AlGaInB2Sb5 [No. 8] / r2SCAN / mean distance from Al to its 4 nearest neighbours: 2.660 Å / mean distance from B to its 4 nearest neighbours: 2.359 Å
Ga2AlSi3P3 [No. 8] / HSE06 / mean distance from Al to its 4 nearest neighbours: 2.381 Å / mean distance from Ga to its 4 nearest neighbours: 2.380 Å
Ga6InAl3P10 [No. 1] / HSE06 / mean distance from Al to its 4 nearest neighbours: 2.370 Å
Ag2Cu2AlInGa2Se4Te4 [C2] / HSE06 / mean distance from Al to its 4 nearest neighbours: 2.531 Å / mean distance from In to its 4 nearest neighbours: 2.684 Å
Al3InSe10 [P1] / HSE06+D3 / mean distance from Al to its 4 nearest neighbours: 2.426 Å
GaAlRu4La4 [No. 5] / r2SCAN / mean distance from Al to its 4 nearest neighbours: 2.587 Å / mean distance from Ga to its 4 nearest neighbours: 2.614 Å
Al2Ga4P5As [P1] / HSE06 / mean distance from Al to its 4 nearest neighbours: 2.386 Å
GaAl3Zn4Ag4Te12 [No. 1] / HSE06 / mean distance from Al to its 4 nearest neighbours: 2.643 Å
In2AlAs3 [No. 36] / HSE06 / mean distance from Al to its 4 nearest neighbours: 2.463 Å
GaAlCaBa2P4 [No. 8] / HSE06 / mean distance from Al to its 4 nearest neighbours: 2.428 Å / mean distance from Ga to its 4 nearest neighbours: 2.443 Å
Rb4Al3In3 [Imm2] / HSE06 / mean distance from Al to its 4 nearest neighbours: 2.862 Å
Al5As2Sb3 [No. 8] / r2SCAN / mean distance from Al to its 4 nearest neighbours: 2.592 Å